At the DSH level, Bi2STeCl2 (P3m1) (+1% uniaxial strain along [0001]) shows a calculated band gap of 1.87 eV.
According to MACE-MPA-0 (machine-learned potential), Zr6HfAl (P-6m2) has an elastic constant C44 of 38.60 GPa, a Poisson's ratio (Hill average) of 0.349, a longitudinal speed of sound in a polycrystal of 4.538 km/s, a transverse speed of sound in a polycrystal of 2.185 km/s and an elastic Debye temperature of 260.6 K.
At the GAM level, K3HCl2 (P-3m1) shows a lowest optical phonon at the zone centre (negative if imaginary) of 58.52 cm⁻¹, a mean electronic relative permittivity of 2.355, a long-wavelength refractive index (mean over directions) of 1.535 and a birefringence (extraordinary less ordinary index) of -0.005.
At the r2SCAN level, ordered K0.5Na0.5LiTe (P4mm) shows an electron effective mass of 0.28 electron masses.
At the PBEsol level, ordered Mg0.5Cd0.5GeAs2 (I-4) shows a calculated band gap of 0.26 eV.
At the r2SCAN level, TaNbPt (Fmmm) shows a phonon-limited resistivity at 300 K of 44.4 μΩ cm.
At the HSE12 level, Sn5GeSi3C (Cm) shows a calculated band gap of 0.00 eV.
At the HSE06 level, Pt2CuAl3 (P4/mmm) shows a density of states within about 0.4 eV of the Fermi level of 0.237 states/eV per atom and a highest zone-centre vibration of the computed cell of 343.8 cm⁻¹.
According to PBEsol, Sn2Si2CGe3 (Cm) has a formation energy of 0.25 eV per atom.
At the PET-OMAD-S (machine-learned potential) level, ScRhCuZn (F-43m) shows a volume of 14.4 Å³ per atom.
At the PBEsol level, Y2HfIn3 (P4/mmm) shows a formation energy of -0.41 eV per atom.
According to r2SCAN+rVV10, WOF3 (Cmcm) (+2.4% biaxial strain in the (100) plane, other dimensions held) has a mean distance to the nearest neighbour of 1.909 Å and a longest distance from W to its first shell of neighbours of 2.124 Å.